First-principles data

trigonal W3VCN3 (P3m1) was studied in PBEsol, where its B_0 equals 385 GPa.
Within PET-OMat-S (machine-learned potential), MgTl2SiTe4 (I-42m) is found to have a B_0 of 20 GPa.
Within PBEsol, Cd4HgS5 (I-4m2) is found to have a B_0 of 61 GPa.
Within PBEsol, Ir3CuAl4 (P4/mmm) is found to have a B_0 of 216 GPa.
Within PBEsol, orthorhombic InAu2Zr (Pmmm) is found to have a B_0 of 115 GPa.
Within PET-MAD-S 1.6 (machine-learned potential), monoclinic PbAg2GeS2Se2 (C2) is found to have a B_0 of 34 GPa.
Within PET-OMat-S (machine-learned potential), rhombohedral Ni2LaGe (R-3m) is found to have a B_0 of 92 GPa.
Within HSE06, cubic AlCuNiZr (F-43m) is found to have a B_0 of 148 GPa.
Within r²SCAN, monoclinic Sn2Zn2S3Se (Cm) (remark: doubtful: it relaxed to a cell whose proportions differ from the given one's by over 8%) is found to have a B_0 of 15 GPa.
trigonal Ga2AlPd2Y (P-3m1) was studied in PBEsol, where its B_0 equals 108 GPa.
Within PBEsol, tetragonal Al2ZnAuY (I4mm) is found to have a B_0 of 100 GPa.
Within PBEsol, trigonal Zn2VNb3C2 (P3m1) is found to have a B_0 of 172 GPa.
Within PBEsol, monoclinic BiTl2YSe3S (Pm) is found to have a B_0 of 45 GPa.
Within SevenNet-l3i5 (machine-learned potential), monoclinic PbMgCs2SeS3 (Cm) is found to have a B_0 of 16 GPa.
Within PBEsol, YSc2Ni3 (P4/mmm) is found to have a B_0 of 109 GPa.
Within PBEsol, trigonal ZrHf2Li3Se6 (P-31m) is found to have a B_0 of 58 GPa.